Computed values

Q: What does GGA-PBEsol give for PdPt₂B (110) [Cmcm] (t_film = 9.7 Å)?
A: The density of states within about 0.2 eV of the Fermi energy is 0.596 states/eV per atom.

Q: What does r²SCAN give for Bi substituting for Se in Cu3NbSeTe3 [R3m] (1 in 4)?
A: The calculated maximum gap around the Fermi energy is 0.953 eV and the calculated energy gap between occupied and unoccupied states is 0.000 eV.